LDA + Kubo-Greenwood on PBEsol geometries run on YAl (Cmcm, No. 63), chemical (antisite) disorder, long-range order parameter 0.00, where 1 is ordered and 0 random, atoms at rest, averaged over directions (remark: not checked against measurements; even the perfect host changes shape in PBEsol, so it may not keep this structure; the lattice partly rebuilt itself on relaxing; a cell changed shape, which a film might not allow) finished: residual resistivity = 192 μΩ cm
r²SCAN+rVV10 run on free-standing h-BN monolayer with one N vacancy and one O atom on its surface, the relaxed defect's two sides differ, and one is called the upper (remark: only between two bound sites, not for getting free; leaving the opening costs more) finished: zero-point correction to the barrier to pass through the sheet from where it lands (from above) = -0.02 eV